Computed values

PET-OMat-S (machine-learned potential) gives RePt8 (I4/mmm) a cell volume per atom of 15.5 Å³/atom.

DFT (PBEsol) gives Ca2Ir2AlSi (P4mm) a formation energy from the elements of -0.72 eV per atom.

HSE06 hybrid DFT predicts that Ta2W2Mo (I4mm) has a K0 of 269 GPa.

rVV10 predicts that ScHBrI (P63mc) has a C13 of 9.55 GPa, a C33 of 39.86 GPa, a C44 of 6.71 GPa and a VRH Poisson's ratio of 0.282.